First-principles data

KTlH2I4 (space group I422, No. 97) / r2SCAN meta-GGA / calculated band gap 3.64 eV
CuGaGe (space group F-43m, No. 216) / DFT (PBEsol) / elastic Debye temperature 253.4 K
CsIrSe2 (space group P63/mmc, No. 194) / HSE06 hybrid DFT / volume 25.2 Å³/atom
ordered Sr0.5Ca0.5SO4 (space group R-3, No. 148) / PBEsol+D3(BJ) / hole mass (harmonic mean over directions) 2.666 m_e